Simulation summary

According to DFT-r2SCAN, hexagonal NbNiGe (space group P6_3mc, hexagonal) (lattice parameters set to ZrNiGe values) has a density of states within about 0.2 eV of the Fermi level of 0.593 states/eV per atom, a Drude plasma energy (mean over directions) of 2.568 eV, a Drude plasma energy (in the basal plane) of 1.423 eV, a Drude plasma energy (along c) of 3.966 eV, a resistivity times mean free path, ρλ (mean over directions) of 22.67 10⁻¹⁶ Ω m² and a resistivity times mean free path, ρλ (in the basal plane) of 71.08 10⁻¹⁶ Ω m².
According to MS1, cubic Mg2Sc6C (space group Fm-3m, cubic) (lattice parameters set to Mg2Sc6O values) has a density of states within about 0.2 eV of the Fermi level of 0.964 states/eV per atom.
According to r2SCAN+D4, Ca6Mg2C (space group Fm-3m) (remark: doubtful) has a density of states within about 0.2 eV of the Fermi level of 0.862 states/eV per atom.
At the DFT-r2SCAN level, cubic Mn3Ir (space group Pm-3n, cubic) (remark: not the ground state; doubtful) shows a density of states within about 0.2 eV of the Fermi level of 1.013 states/eV per atom.
According to DFT (LDA), tetragonal Ti2Co (space group I4/mmm, tetragonal) (P = 4 GPa) has a density of states within about 0.2 eV of the Fermi level of 0.987 states/eV per atom, a mean Fermi velocity of 2.542 10⁵ m/s and a largest spin moment on one atom of 0.000 μB.
According to DFT-r2SCAN, tetragonal LaFeCoP2 (space group I-4m2, tetragonal) has a density of states within about 0.2 eV of the Fermi level of 0.473 states/eV per atom, a shear modulus (Hill average) of 82.78 GPa, a Young's modulus (Hill average) of 206.2 GPa, an elastic constant C11 of 290.6 GPa, an elastic constant C12 of 77.83 GPa and an elastic constant C13 of 89.41 GPa.
According to DFT (LDA), Bi2Te3-type In2Te3 (uniaxially strained by +4.5% along [11-20], zero transverse strain) (remark: doubtful: the result may owe much to the strain of another method's geometry) has a density of states within about 0.2 eV of the Fermi level of 0.338 states/eV per atom.
According to LDA (VWN), cubic PtIn2 (space group Fm-3m, cubic) (+1.5% [110]/[001] shear strain) has a density of states within about 0.2 eV of the Fermi level of 0.387 states/eV per atom and a mean Fermi velocity of 11.11 10⁵ m/s.
At the r2SCAN+rVV10 level, L12 TiPt3 (remark: doubtful) shows a density of states within about 0.2 eV of the Fermi level of 0.380 states/eV per atom.
According to DFT-r2SCAN, orthorhombic W3Mn (space group Cmmm, orthorhombic) has a density of states within about 0.2 eV of the Fermi level of 0.618 states/eV per atom, a mean Fermi velocity of 4.798 10⁵ m/s, a spin polarisation near the Fermi level of -4.15 % and a largest spin moment on one atom of 2.894 μB.
At the DFT-PBEsol level, Zr4CdGa (space group I422) (-2% uniaxial strain along [110]) shows a density of states within about 0.2 eV of the Fermi level of 1.122 states/eV per atom, an energy relative to the unstrained cell of 2.689 meV/atom and a uniaxial stress, positive in tension of -1.512 GPa.
At the DFT-r2SCAN level, tetragonal Sc2ZrPd3 (space group P4/mmm, tetragonal) shows a density of states within about 0.2 eV of the Fermi level of 0.835 states/eV per atom, a Drude plasma energy (mean over directions) of 5.668 eV, a Drude plasma energy (in the basal plane) of 6.044 eV, a Drude plasma energy (along c) of 4.831 eV, a resistivity times mean free path, ρλ (mean over directions) of 8.184 10⁻¹⁶ Ω m² and a resistivity times mean free path, ρλ (in the basal plane) of 7.340 10⁻¹⁶ Ω m².
At the MS2 level, cubic Ni2CoGa (space group F-43m, cubic) shows a density of states within about 0.2 eV of the Fermi level of 0.796 states/eV per atom, a mean Fermi velocity of 3.849 10⁵ m/s, a spin polarisation near the Fermi level of -51.05 % and a largest spin moment on one atom of 1.659 μB.
According to DFT-PBEsol, orthorhombic TiMoCu2 (space group Imm2, orthorhombic) (lattice parameters set to TiMoAl2 values) has a density of states within about 0.2 eV of the Fermi level of 1.243 states/eV per atom, a mean Fermi velocity of 1.729 10⁵ m/s, a Drude plasma energy (mean over directions) of 2.824 eV and a resistivity times mean free path, ρλ (mean over directions) of 12.21 10⁻¹⁶ Ω m².
At the DFT-HSE06 level, tetragonal TaVMoRu (space group P4mm, tetragonal) shows a density of states within about 0.2 eV of the Fermi level of 0.245 states/eV per atom, a mean Fermi velocity of 4.680 10⁵ m/s, a shear modulus (Hill average) of 127.7 GPa, a Young's modulus (Hill average) of 330.0 GPa, an elastic constant C11 of 507.8 GPa and an elastic constant C12 of 137.6 GPa.
At the SOGGA level, tetragonal Ta3Co (space group P4/mmm, tetragonal) shows a density of states within about 0.2 eV of the Fermi level of 0.893 states/eV per atom and a mean Fermi velocity of 3.930 10⁵ m/s.